When Mo<sub>3</sub>TiS<sub>2</sub>Te<sub>6</sub> (space group P3m1) (pressure: 4.5 GPa) is calculated with rev-vdW-DF2, the volume is 21.8 Å³/atom.